DFT results

Formula	Symmetry	Method	Remark	Heat of formation [eV per atom]	lab value
Rb5NaSOTe	P4mm	hybrid DFT (HSE06)	-	-1.00	-
TiTa2Mn3	P4/mmm	DFT (r2SCAN)	-	-0.13	-
Ti6PtAs2	P-62m	DFT-PBEsol	-	-0.82	-
Sc4TiVPt6	C2/m	DFT (r2SCAN)	-	-1.11	-
orthorhombic dimolybdenum nitride	Pmmn	DFT-PBEsol	-	-0.42	Mo2N (phase not stated): formation enthalpy = -19.5 kcal/mol (298.15 K, combustion calorimetry)
tetragonal Mg₂Y₆Ga₃Si	I4mm	DFT (r2SCAN)	-	-0.47	-
monoclinic Tl₂SnCd₂Te₄	C2/m	MS0	doubtful: it includes the strain energy of another functional's geometry	-0.29	-
monoclinic Pb₂Mg₂SeSTe₂	Pm	N12	-	-0.60	-
hexagonal CsScO₂	P6₃/mmc	DFT-PBEsol	-	-2.66	-
orthorhombic LiSi₂P₃	Imm2	DFT (r2SCAN)	-	-0.37	-
rhombohedral InSbO₃	R3m	DFT-PBEsol	-	-1.38	-
YSc3Pd4	P4/mmm	r²SCAN+rVV10	doubtful: it includes the strain energy of another functional's geometry	-0.90	-